Simulation summary

compound  space group  system  theory  remark  energy relative to the C2 order with 100% unlike pairs [meV/atom]
MgZnAs2O7  C2/m  C2 order with 67% unlike pairs  SevenNet-0+D3(BJ) (machine-learned potential)  doubtful: the cells may differ in a second way, such as a distortion that only some of them made, so their differences needn't come from the stated change  0.684
YScSi2O7  C2/m  C2 order with 67% unlike pairs  PBE  doubtful: it includes the strain energy of another functional's geometry  0.621
ZrGe2SiO8  P1  -  PW91  doubtful: it includes the strain energy of another functional's geometry  -4.330
LuScSi2O7  C2/m  C2 order with 67% unlike pairs  SevenNet-0 (machine-learned potential)  doubtful: a label or description may not fit the structure that was computed  0.671